DFT results

r²SCAN on HSE06 geometries run on m-HfO₂, silicon-vacancy pair (SiHf–VO), defect charge +1, S = 1/2, O position (3 × Hf, d_avg = 2.08 Å), ~C1 point symmetry (remark: this charge is never the stable one) finished: total spin population on the Hf atoms = 0.64 electrons, total spin population on the O atoms = 0.35 electrons, total spin population on the Si atoms = 0.01 electrons